Simulation summary

- Pd2ThGe2 in No. 139: DFT-r2SCAN volume 18.9 Å3/atom
- WMo3N4 in P-3m1, -2% uniaxial strain along [1-100]: PET-MAD-S 1.6 (machine-learned potential) volume 9.9 Å3/atom
- FeZr6TeS in No. 174: DFT-r2SCAN volume 19.7 Å3/atom
- Co2VTiSi2 in No. 31, +0.75% equibiaxial strain in (001): PET-MAD-S 1.6 (machine-learned potential) volume 12.3 Å3/atom